Computed values

formula  symmetry  system  method  remark  surface formation energy [J/m²]
tetragonal CuNi2Zr(100) surface  #139  5.7 Å thick film  DFT-PBEsol  -  2.21
orthorhombic CdPb2S3(001) surface  #71  12.1 Å thick film  LAK  doubtful: it includes the strain energy of another functional's geometry  0.30